First-principles data

| Crystal | Symmetry | System | Theory | Remark | Result |
|---|---|---|---|---|---|
| half-Heusler NbRuSb | F-43m | (100) surface, ending in Ru over NbSb and, on the other side, ending in NbSb over Ru | r²SCAN | - | mean specific surface energy 2.35 J/m2; mean surface stress (f_xx + f_yy)/2 (tension positive) 2.7 N/m |
| Sb3ScTe6 | R-3m | small electron polaron | r²SCAN+rVV10 | no self-trapped carrier was found | polaron stabilization energy 0.00 eV |
| half-Heusler HfIrSb | - | (110) surface plane, HfIrSb termination above HfIrSb, from the bulk band edges | r²SCAN | - | conduction band minimum below the vacuum level 3.06 eV |
| NiScSn | P-62m | dilute limit of W doping | r²SCAN | it replaces Sc; with a chemical potential of -1.41 eV for the replaced atom | solution energy relative to the elemental solute 1.61 eV |
| polar orthorhombic HfO2 | - | V_Hf-mediated Nb_Hf diffusion, triply negative | RPA+ on r²SCAN's orbitals | The r2SCAN search in the smaller supercell gave a path whose top lies 0.3 eV above this path's highest saddle in that same cell; this method missed its lab check | ΔE_m ([0 0 1] direction) 2.78 eV |
| hexagonal La2O3 | P-3m1 | defect pair of a hydrogen interstitial defect and a hydrogen interstitial defect | r²SCAN | - | binding energy for H_i⁺ + H_i⁺ -> (H_i–H_i)²⁺ (> 0 is attractive) 0.12 eV; binding energy for H_i⁻ + H_i⁺ -> (H_i–H_i)⁰ (> 0 is attractive) 0.70 eV; binding energy for H_i⁻ + H_i⁻ -> (H_i–H_i)²⁻ (> 0 is attractive) -0.10 eV |
| ordered Mg0.75Zn0.25O | Pm-3m | substitutional aluminum on the zinc site | r²SCAN with HSE06 band edges | - | (0/+) donor level above the valence band 4.17 eV; donor ionization energy (0/+) 0.03 eV |
| AgMg2AlSe4 | I-42m | F on Se's site | r²SCAN+rVV10 with HSE06 band edges | - | emission bandwidth at 300 K for hole capture by a center of charge -1 0.45 eV |